DFT results

crystal; symmetry; system; functional; remark; highest zone-center phonon frequency [cm⁻¹]
Ag₃TeO₄F; P4̄3m; -; GGA-PBEsol; without LO-TO splitting; 699
stannite Cu₂HgSnTe₄; -; shear strain of +1.5% between the [110] and [001] directions; MACE-MPA-0 (machine-learned potential); without LO-TO splitting; 166
CsRbSbF₅; Amm2; (100) biaxial strain, ε = -0.8%; GGA-PBEsol; without LO-TO splitting; 522
2H-barium nickelate; -; -1% uniaxial strain parallel to [0001]; HSE; without LO-TO splitting; 670
Fe6Al3VSi2; Cmmm; +0.8% uniaxial strain along [001]; r²SCAN; without LO-TO splitting; 401
NaSc2BiO6; R3; at 16 GPa; SevenNet-0 (machine-learned potential); without LO-TO splitting; 682
Ti₂CuAl₃; R3̄m; -; HSE; without LO-TO splitting; 523
SrLaAuS₃; Cmcm; -; MACE-MPA-0 (machine-learned potential); without LO-TO splitting; 262
TaNiCuSi₂; I4̄m2; -; HSE; without LO-TO splitting; 582
WPd₂Ag; P4/mmm; (001) biaxial strain, ε = +1.5%; MACE-MPA-0 (machine-learned potential); without LO-TO splitting; 166
NbCrCo; Imma; at 3 GPa; PET-OMat-S (machine-learned potential); without LO-TO splitting; 328
Cs₂HfBr₅I; I4mm; [110] axis strained by +2%, remaining dimensions unchanged; GGA-PBEsol; without LO-TO splitting; 194
YbRu2Si2; I4/mmm; -; r²SCAN; without LO-TO splitting; 398
GeSi5; C2/m; -; GFN1-xTB (tight binding); without LO-TO splitting; 440
TiV₂Ru; F4̄3m; under 3 GPa; HSE; without LO-TO splitting; 297
Al₂In₂GaN₅; R3̄m; -; MACE-MPA-0 (machine-learned potential); without LO-TO splitting; 647
MoC (molybdenum monocarbide); Cmcm; under 8 GPa; r²SCAN; without LO-TO splitting; 555
Ca₂RhAl₃; R3̄m; -; GGA-PBEsol; without LO-TO splitting; 357
CaCu₂; Imma; -; SG4; without LO-TO splitting; 219
InAu₂Sb; R3̄m; +1.6% uniaxial strain parallel to [11̄00]; GGA-PBEsol; without LO-TO splitting; 126
SrTaIr; P4/nmm; -; PET-OMAD-S (machine-learned potential); without LO-TO splitting; 206
RhAsS; Pca2₁; -; GGA-PBEsol; without LO-TO splitting; 381
Ru₂Si₃ (ruthenium sesquisilicide); P6₃/mmc; -; r²SCAN; without LO-TO splitting; 390
GeC (germanium carbide); P6̄m2; -3% (0001) biaxial strain, out-of-plane dimension fixed; CHGNet 0.3.0 (machine-learned potential); without LO-TO splitting; 972
PbGe₈Si₃; P3m1; -; PET-OMAD-S (machine-learned potential); without LO-TO splitting; 377
Ba₂SrH₃O₃Br₃; R3; -; r²SCAN; "doubtful: differences from other cells or methods may come from unequal k-meshes, smearings or other settings; without LO-TO splitting"; 3738
Cu₂IrHg; P4/mmm; -; HSE; without LO-TO splitting; 204
Nb₂Pd₃; Immm; -1.5% uniaxial strain parallel to [010]; GGA-PBEsol; without LO-TO splitting; 216
BaScAl; I4/mmm; -; GGA-PBEsol; without LO-TO splitting; 250
KSrSCl; R3m; -; GGA-PBEsol; without LO-TO splitting; 221
V₂Cu; P2₁/m; -; HSE; without LO-TO splitting; 290
TiTaWPt; P4mm; -; MACE-MPA-0 (machine-learned potential); without LO-TO splitting; 251